{"formula": "ferroelectric LiO3Ta", "case": "interstitial tungsten atom", "xc": "HSE06 hybrid DFT", "remark": "a lower state may be missing; spin-orbit coupling matters here, and is left out; less sure for a partly filled d or f shell; the host's gap is unsure; the guest may have taken a host atom's site; this method missed its lab check", "(5+/4+) level relative to the valence band maximum [eV]": 3.39, "(5+/4+) level's depth below the conduction band minimum [eV]": 2.10, "(4+/3+) level relative to the valence band maximum [eV]": 3.86, "(4+/3+) level's depth below the conduction band minimum [eV]": 1.63}
{"formula": "HfO4Zr", "sg": "P21, monoclinic", "case": "interstitial copper atom, alloy with an ordered atomic arrangement", "xc": "G0W0@r²SCAN + r²SCAN relaxation energies", "remark": "a lower state may be missing; less sure for a partly filled d or f shell; the carriers may be the host's own; the host's gap may be too narrow; not converged with the cell's size; not checked against measurements", "(3+/2+) level relative to the valence band maximum [eV]": 0.62, "(2+/1+) level relative to the valence band maximum [eV]": 2.21, "(1+/1-) level relative to the valence band maximum [eV]": 4.71}
{"formula": "zinc-blende InAs", "sg": "F-43m", "case": "Re on In's site", "xc": "r²SCAN+rVV10 with HSE06 band edges", "remark": "spin-orbit coupling matters here, and is left out; less sure for a partly filled d or f shell; a charge may not be stable; this method missed its lab check", "(2+/1+) level relative to the valence band maximum [eV]": 0.13, "(2+/1+) level's depth below the conduction band minimum [eV]": 0.29}
{"formula": "hexagonal CdS", "case": "interstitial sodium atom", "xc": "HSE06 + a hydrogenic model with r²SCAN's band mass", "remark": "a lower state may be missing; this method missed its lab check", "(1+/0) level relative to the valence band maximum [eV]": 2.20, "(1+/0) level's depth below the conduction band minimum [eV]": 0.03, "lab value": "CdS (P63mc): defect level below the conduction band = 31.5 meV (for Na, donor, interstitial), defect level below the conduction band = 31.5 meV (for Na, interstitial donor)"}